Q: What does DFT-r2SCAN give for InGa2As3 (space group Imm2) (remark: without LO-TO splitting)?
A: The highest zone-center phonon frequency is 260 cm⁻¹.

Q: What does BLYP give for orthorhombic WNb (space group Cmmm, #65) (remark: without LO-TO splitting)?
A: The highest zone-center phonon frequency is 209 cm⁻¹.